Computed values

crystal, space group, theory, remark, result
CsCd₂BO₃BrCl, "R3, #146", MACE-MPA-0 (machine-learned potential), -, volume 28.9 Å³/atom
Mg4P2O, I4/mmm, HSE06 hybrid DFT, -, calculated smallest direct gap 2.601 eV
Sn₂Pb₃Si₃, "R3m, #160", GGA-PBEsol, without LO-TO splitting, highest zone-center phonon 525 cm-1
NaH, "P6₃/mmc, #194", RS-DDH, -, calculated band gap 4.72 eV